DFT results

Task: estimate the ωB97M-V/C-PCM//B3LYP-D4 result for the reaction Si(OH)₃-SiH₂F + OH⁻ (Si-Si cleavage, aqueous, Si cluster model) (3 further explicit waters, etchant at 1 mol/L, associative path) (remark: this method missed its lab check).
Answer: Gibbs energy of the product complex relative to the separated reactants (25 °C) -140.8 kJ/mol

Q: What does DD-RSH-CAM give for the Bi_Ca defect in cubic CaF₂ (remark: spin-orbit coupling matters here, and is left out; the carriers may be the host's own; a charge may not be stable; the host's gap may be too wide)?
A: The transition level above valence band (+3/+1) is 3.80 eV and the transition level below conduction band (+3/+1) is 9.54 eV.

Task: estimate the optB86b-vdW on r2SCAN geometries result for the Fe_Nb defect in hexagonal NbSi₂ [P6₂22, no. 180].
Answer: magnetic moment of Fe 0 μB

Task: estimate the r2SCAN result for Y on Co's site in CoSi2 [Fm-3m] (remark: not checked against measurements).
Answer: solution energy (against bulk Y and bulk Co) 3.91 eV

Q: What does harmonic transition-state theory on optB88-vdW//rev-vdW-DF2 give for the reaction CH3OH* → CH2OH* + H* on Mo(110) precovered with 1.8 CH2CHCHCH2 per nm² (1.12 nm² cell) (remark: the same calculation in rev-vdW-DF2 missed its lab check on clean surfaces' barriers; the layer has a lower arrangement that the search missed)?
A: The log10 of the forward rate constant in s⁻¹ (200 °C) is 4.8, the log10 of the forward rate constant in s⁻¹ (300 °C) is 6.1, the log10 of the forward rate constant in s⁻¹ (400 °C) is 7.0 and the log10 of the backward rate constant in s⁻¹ (300 °C, per site at unit coverages) is 0.3.

Task: estimate the r2SCAN on HSE06 geometries result for the Al_Zr-Hᵢ complex in ZrHfO₄ [Pc, no. 7] (polar orthorhombic phase, Hf and Zr in alternate (001) planes, charge -1, spin 1/2, about C1 symmetry, nucleus: Zr with 7 O at 2.06 to 2.28 Å, 3.47 Å from the atom with the most spin) (remark: not checked against measurements; this charge is never the stable one).
Answer: quadrupole coupling eQVzz/h of ⁹¹Zr -17.4 MHz

Q: What does HSE06 on r2SCAN+rVV10 geometries give for a substrate-free HfO₂ film 8 cation layers thick, cut parallel to the (112) plane of the tetragonal P42/nmc crystal (indexed on a 3.6 × 3.6 × 5.2 Å cell, with 1 × (3 O replaced by 2 N) on each face per 36 Å² cell) (remark: not checked against measurements; it may have no barrier to the lower form; only metastable)?
A: The surface energy (mean of both faces, relative to the crystal and free NH3 and H2O at 0 K) is 3.34 J/m2 and the magnitude of the difference between its faces' vacuum levels is 0.01 eV.

Task: estimate the rev-vdW-DF2 result for the reaction Ni(CH3CH(CH2)CH3)Cl* → NiCl* + CH3CH(CH2)CH3* on Al-terminated NiAl(100) (remark: the saddle has no imaginary mode on a rigid slab).
Answer: Ni-C distance in the transition state (breaking bond) 3.42 Å, net Bader charge on the adsorbate in the transition state -2.83 e and zero-point correction to the forward barrier -0.02 eV

Q: What does r2SCAN+rVV10//rev-vdW-DF2 give for the reaction CH3CH2I* → CH3CHI* + H* on Ir(111) precovered with 1.9 hfac per nm² (1.61 nm² cell, hfac: hexafluoroacetylacetonate) (remark: the same calculation in rev-vdW-DF2 missed its lab check on clean surfaces' barriers)?
A: The activation barrier from the adsorbed reactant is 0.71 eV and the reverse activation barrier from the separately adsorbed products is 0.69 eV.

Task: estimate the rev-vdW-DF2 result for the reaction CH3* → CH2* + H* on Rh(211) precovered with 7.5 CH3 per nm² (1.07 nm² cell) (remark: this method missed its lab check on clean surfaces' barriers; the layer rearranges into a higher form than its reference, and a lower one may exist).
Answer: activation barrier from the adsorbed reactant 0.36 eV and energy of the transition state less that on the clean surface, both relative to the gas 1.07 eV

Q: What does ωB97X-D3(BJ) give for Ru(CO)₃ + HF → RuHF(CO)₃ (gas phase, oxidative addition)?
A: The F-H distance (broken bond, in the product) is 2.88 Å, the F-H Mayer bond order (broken bond, in the product) is 0.00, the Ru-F distance (new bond in the product) is 1.95 Å, the Ru-F Mayer bond order (new bond in the product) is 0.65, the Ru-H distance (new bond in the product) is 1.54 Å and the Ru-H Mayer bond order (new bond in the product) is 0.93.

Q: What does RPBE//rev-vdW-DF2 give for Al(N(CH3)2)3 adsorbed on Al/Sc-terminated Al3Sc(111) precovered with 3.4 N(CH3)2 per nm² (2.03 nm² cell) (remark: the same calculation in rev-vdW-DF2 missed its lab check on clean surfaces; it binds differently on the clean surface)?
A: The change in adsorption energy from the clean surface (positive if weaker) is 0.67 eV.

Task: estimate the PBEsol on HSE06 geometries result for an O vacancy with added F (charge +1; 5.7 Å into the amorphous SiO2 from the interface; nearest its centre are F at 0.2 Å, Si at 1.6 Å and O at 2.5 Å) in a stack of amorphous SiO₂ on an amorphous InGaZnO₄ substrate (remark: atoms' shifts narrowly missed their lab check; one small model of the interface).
Answer: initial-state Si 2p binding-energy shift caused by the defect (one atom 3.0 Å from the defect's centre) 0.24 eV, initial-state O 1s binding-energy shift caused by the defect (one atom 3.1 Å from the defect's centre) 0.15 eV, initial-state O 1s binding-energy shift caused by the defect (one atom 3.3 Å from the defect's centre) 0.13 eV, initial-state Si 2p binding-energy shift caused by the defect (one atom 3.7 Å from the defect's centre, the lower in value of 2 sorts there) 0.14 eV, initial-state Si 2p binding-energy shift caused by the defect (one atom 3.7 Å from the defect's centre, the higher in value of 2 sorts there) 0.20 eV and initial-state O 1s binding-energy shift caused by the defect (one atom 3.7 Å from the defect's centre) 0.07 eV

Q: What does HSE06 give for the Mg_B-Si_B complex in hexagonal BN (at the measured lattice, charge +1, spin 1/2, about C1 symmetry, nucleus: B with 3 N at 1.43 to 1.44 Å, 1.43 Å from the atom with the most spin) (remark: in a test radical the isotropic part was over 25% off the all-electron value)?
A: The isotropic ¹¹B hyperfine coupling a is -19.8 MHz and the axial ¹¹B hyperfine coupling b (A∥ = a + 2b) is 4.63 MHz.

Task: estimate the HSE06 on r2SCAN geometries result for an In atom (bonded to 6 O; 2.87 Å from the defect) at interstitial H (charge +1; as a hydroxyl; nearest metals Zn at 2.3 Å, In at 2.5 Å, In at 2.6 Å, In at 2.8 Å and In at 2.9 Å) in amorphous InZnO_x (In/Zn = 1/2) (remark: such values missed their lab check, which had only other elements; a learned potential made the glass).
Answer: quadrupole coupling C_Q of ¹¹⁵In 222 MHz

Q: What does RPBE give for a lone W adatom on 1.5% biaxially compressed Au(111) (remark: not checked against measurements; the adatom is metastable, as it's lower once it enters or rearranges the surface)?
A: The hopping diffusion barrier in the easiest direction is 0.039 eV and the barrier for exchange with a surface atom is 0.048 eV.